DFT results

Task: estimate the BEEF-vdW + harmonic transition-state theory on rescaled rev-vdW-DF2 geometries and vibrations result for F out-diffusion at the Ti(0001) surface (1.9 F atoms/nm², from its most stable site up to 2.15 Å deep to that on the surface) (remark: not checked against measurements; magnetic, but relaxed without spin).
Answer: common logarithm of the first-order rate constant (s⁻¹) at 200 °C 11.5, common logarithm of the first-order rate constant (s⁻¹) at 300 °C 11.8 and common logarithm of the first-order rate constant (s⁻¹) at 400 °C 12.0

Q: What does RPBE + harmonic transition-state theory on rescaled rev-vdW-DF2 geometries and vibrations give for outward diffusion of N at the Si-terminated TaSi2(10-12) surface (the most weakly bound atom of an adsorbed layer of 4.9 N atoms/nm² (5 per cell), with the others left on the surface, from its most stable site up to 2.15 Å deep to that on the surface) (remark: not checked against measurements)?
A: The common logarithm of the first-order rate constant (s⁻¹) at 200 °C is 8.9, the common logarithm of the first-order rate constant (s⁻¹) at 300 °C is 9.7 and the common logarithm of the first-order rate constant (s⁻¹) at 400 °C is 10.2.